{"compound": "CaPbMo2O8", "space_group": "I-4", "system": "neutral copper interstitial defect, cell size N_atoms = 24", "method": "RPBE", "net spin moment of the cell [μB]": 0.999, "largest spin moment on one atom [μB]": 0.505}
{"compound": "In4Ga2P3Sb3", "space_group": "Pmm2", "system": "cadmium substitutional on indium (site 2 of 4), 12.5% Cd doping", "method": "DFT (PBEsol)", "remark": "doubtful", "net spin moment of the cell [μB]": 0.259, "largest spin moment on one atom [μB]": 0.048}
{"compound": "CdS", "space_group": "R3m", "system": "N substituting for S (site 3 of 7), 14.3% N", "method": "DFT (LDA)", "remark": "doubtful: the moment doesn't fit the electron count, so bands are partly filled on this k-mesh", "net spin moment of the cell [μB]": 0.633, "largest spin moment on one atom [μB]": 0.488}
{"compound": "MgZnO2", "space_group": "Pmc2_1", "system": "neutral magnesium vacancy, cell size N_atoms = 32", "method": "DFT (PBEsol)", "net spin moment of the cell [μB]": 2, "largest spin moment on one atom [μB]": 0.277}
{"compound": "SnPtS4", "space_group": "P-3m1", "system": "As substituting for S (next to 3 Pt), 1 in 16", "method": "PBE0", "net spin moment of the cell [μB]": 1, "largest spin moment on one atom [μB]": 0.195}
{"compound": "SiGe2N4", "space_group": "P2_1/m", "system": "neutral germanium vacancy (site 1 of 2), cell size N_atoms = 28", "method": "PBE+D3(BJ)", "remark": "doubtful: the moment doesn't fit the electron count, so bands are partly filled on this k-mesh", "net spin moment of the cell [μB]": 2.952, "largest spin moment on one atom [μB]": 0.667}
{"compound": "GaAlN2", "space_group": "C222", "system": "Hg substituting for Al, under -1.5% of biaxial strain in the (110) plane ({100} on the underlying cubic axes), 1 in 8", "method": "PW91", "remark": "doubtful: the moment doesn't fit the electron count, so bands are partly filled on this k-mesh", "net spin moment of the cell [μB]": 0.807, "largest spin moment on one atom [μB]": 0.112}
{"compound": "CdZn4Se5", "space_group": "Cm", "system": "phosphorus substitutional on selenium (site 5 of 5), 1/15 substitution", "method": "hybrid DFT (HSE06)", "remark": "doubtful", "net spin moment of the cell [μB]": 0.000, "largest spin moment on one atom [μB]": 0.000}
{"compound": "Al5PAs3Sb", "space_group": "Imm2", "system": "neutral arsenic vacancy (site 2 of 3), cell size N_atoms = 30", "method": "DFT (PBE)", "remark": "doubtful: the moment doesn't fit the electron count, so bands are partly filled on this k-mesh", "net spin moment of the cell [μB]": 0.500, "largest spin moment on one atom [μB]": 0.019}
{"compound": "Sc2InAl2N5", "space_group": "R-3m", "system": "zirconium substitutional on scandium, 25% Zr doping", "method": "DFT (LDA)", "remark": "doubtful", "net spin moment of the cell [μB]": 0.200, "largest spin moment on one atom [μB]": 0.153}
{"compound": "Zr6Co7Al16", "space_group": "Fm-3m", "system": "neutral Zr-on-Co antisite (site 1 of 2), 29-atom cell", "method": "DFT (PBEsol)", "remark": "doubtful", "net spin moment of the cell [μB]": 0.874}
{"compound": "KMnBi", "space_group": "P4/nmm", "system": "neutral antisite bismuth on the manganese sublattice, cell size N_atoms = 24", "method": "DFT (PBEsol)", "net spin moment of the cell [μB]": 4.097, "largest spin moment on one atom [μB]": 3.879}
{"compound": "AgCrSe2", "space_group": "R3m", "system": "Rb substituting for Ag, 1 in 7", "method": "DFT (PBEsol)", "net spin moment of the cell [μB]": 21, "largest spin moment on one atom [μB]": 2.994}
{"compound": "InGaN2", "space_group": "P-4m2", "system": "neutral gallium vacancy, cell size N_atoms = 32", "method": "PBE+D3(BJ)", "net spin moment of the cell [μB]": 3, "largest spin moment on one atom [μB]": 0.660}
{"compound": "In2SeS", "space_group": "P-6m2", "system": "arsenic substitutional on selenium, 1/8 substitution", "method": "DFT (LDA)", "remark": "doubtful: the moment doesn't fit the electron count, so bands are partly filled on this k-mesh", "net spin moment of the cell [μB]": 0.551, "largest spin moment on one atom [μB]": 0.111}
{"compound": "In2Ga2AlP5", "space_group": "Cm", "system": "Ti substituting for In (site 1 of 2), 1 in 6", "method": "DFT (PBE)", "net spin moment of the cell [μB]": 1, "largest spin moment on one atom [μB]": 0.735}